According to transition-state theory on HSE06-D3(BJ)//r2SCAN+rVV10, the reaction [C4H10O3Si]H* + HfCl4 → [C4H10O3Si]HfCl3* + HCl at a full inhibitor layer of butyltrihydroxysilane (bound by Si(nBu)(OH)3 + OH* → SiC4H11O3* + H2O; 4.2 per nm²) on amorphous HfO2 with 6.7×10¹⁴ OH/cm² (at a gas pressure of 10 Pa, in a 1.19 nm² simulation cell) (remark: not checked against measurements; from a constrained structure, not a true saddle; one patch of a glass that a learned potential made; the products lie above the transition state; the reference layer relaxed to a lower form; the separated products may be too high; with estimated vibrations) has a log10 of the site-normalized net reaction rate in s⁻¹ at 150 °C, with competing channels neglected of -1.5, a log10 of the site-normalized net reaction rate in s⁻¹ at 250 °C, with competing channels neglected of -1.4 and a log10 of the site-normalized net reaction rate in s⁻¹ at 350 °C, with competing channels neglected of -1.4.